DFT results

Compound & Symmetry & System & Method & Remark & Result \\
\hline
zinc-blende GaAs & F-43m & Cl migration by the interstitial mechanism, path: the lowest for long-range travel, charge -1 & r2SCAN & this method missed its lab check & migration volume ΔVm = ∂Em/∂P 3.0 Å3; strain derivative of the migration barrier for biaxial strain in the (001) plane (tensile positive), minimum over orientations -20 meV/%; strain derivative of the migration barrier for biaxial strain in the (001) plane (tensile positive), maximum over orientations -5 meV/%; lower limit over orientations of the slope of hopping barrier versus tensile strain, uniaxial loading along [110] -63 meV/%; (∂Em/∂ε)_max over orientations, uniaxial stress along [110], tension positive 43 meV/% \\
wurtzite ZnO & P6₃mc, No. 186 & Brᵢ migration, path: the lowest for long-range travel, charge -1 & HSE06 & a rival form or path lies close; not checked against measurements & migration volume ΔVm = ∂Em/∂P -5.4 Å3; biaxial strain sensitivity of the activation energy for migration, (001) plane, tension positive -35 meV/%; lower limit over orientations of the slope of hopping barrier versus tensile strain, uniaxial loading along [100] -28 meV/%; (∂Em/∂ε)_max over orientations, uniaxial stress along [100], tension positive 21 meV/% \\
zircon-type HfSiO₄ & - & Asᵢ migration, path: the lowest for long-range travel, charge +3 & HSE06 & a rival form or path lies close; not checked against measurements & migration volume ΔVm = ∂Em/∂P -1.1 Å3; biaxial strain sensitivity of the activation energy for migration, (001) plane, tension positive 95 meV/%; lower limit over orientations of the slope of hopping barrier versus tensile strain, uniaxial loading along [100] 21 meV/%; (∂Em/∂ε)_max over orientations, uniaxial stress along [100], tension positive 69 meV/% \\
theta-Al₂O₃ & C2/m, No. 12 & Hfᵢ migration, path: the lowest for long-range travel along one line, charge +2 & r2SCAN & depends on the cell's size; a rival form or path lies close; not checked against measurements & migration volume ΔVm = ∂Em/∂P -6.5 Å3; biaxial strain sensitivity of the activation energy for migration, (001) plane, tension positive -44 meV/%; strain sensitivity of the diffusion (migration) barrier, ∂Em/∂ε, uniaxial stress along [100], tension positive -106 meV/% \\
zinc-blende GaSb & F4̄3m, No. 216 & Cuᵢ migration, path: the lowest for long-range travel, charge +1 & HSE06 & a rival form or path lies close; not checked against measurements & migration volume ΔVm = ∂Em/∂P -4.7 Å3; strain derivative of the migration barrier for biaxial strain in the (001) plane (tensile positive), minimum over orientations 18 meV/%; strain derivative of the migration barrier for biaxial strain in the (001) plane (tensile positive), maximum over orientations 19 meV/%; lower limit over orientations of the slope of hopping barrier versus tensile strain, uniaxial loading along [110] 8 meV/%; (∂Em/∂ε)_max over orientations, uniaxial stress along [110], tension positive 10 meV/% \\
Nb & Im3̄m, No. 229 & vacancy-assisted diffusion of substitutional Au on Nb sites, path: the lowest for long-range travel & PBEsol & an unconfirmed saddle; this method missed its lab check & migration volume ΔVm = ∂Em/∂P 0.8 Å3 \\
hexagonal La₂O₃ & P3̄m1, No. 164 & Auᵢ migration, path: the lowest for long-range travel within one plane, charge +1 & r2SCAN & a rival form or path lies close; not checked against measurements & migration volume ΔVm = ∂Em/∂P -5.8 Å3; biaxial strain sensitivity of the activation energy for migration, (001) plane, tension positive 17 meV/%; lower limit over orientations of the slope of hopping barrier versus tensile strain, uniaxial loading along [100] -11 meV/%; (∂Em/∂ε)_max over orientations, uniaxial stress along [100], tension positive 31 meV/% \\
zinc-blende GaP & F-43m & Ge migration by the interstitial mechanism, path: the lowest for long-range travel, charge 0 & DD-r2SCAN & a rival form or path lies close; not checked against measurements & migration volume ΔVm = ∂Em/∂P 0.4 Å3; strain derivative of the migration barrier for biaxial strain in the (001) plane (tensile positive), minimum over orientations -38 meV/%; strain derivative of the migration barrier for biaxial strain in the (001) plane (tensile positive), maximum over orientations 62 meV/%; lower limit over orientations of the slope of hopping barrier versus tensile strain, uniaxial loading along [110] -94 meV/%; (∂Em/∂ε)_max over orientations, uniaxial stress along [110], tension positive 56 meV/% \\